First-principles data

| Crystal | Space group | Theory | Result |
|---|---|---|---|
| (211) ThSi surface | Pnma | DFT (r2SCAN) | work function 3.1 eV |
| ordered Sr0.75Ca0.25S | Cmmm | AFQMC on cohesion (against r²SCAN+rVV10) | correction by AFQMC to the cohesive energy -0.19 eV per atom |
| NaCdAs | P4/nmm | r²SCAN+rVV10 | relative energy of the half-Heusler form 9 meV per atom |
| ZnBe2Te3 | Cc | DFT (r2SCAN) | bulk modulus 56 GPa |
| monoclinic Ga2Se3 | - | hybrid DFT (HSE06) | magnetic moment 0.0 μB/atom |
| Zr6Ru7Ga16 | Fm-3m | DFT (r2SCAN) | formation energy -0.5 eV/atom |
| Fe4Ta2O9 | Cc | r²SCAN+U | magnetic moment 0.0 μB/atom |
| Zn2Sb2O7 | C2/c | derived from DFT (r²SCAN) | band gap of the r2SCAN run from which G0W0 starts 2.32 eV |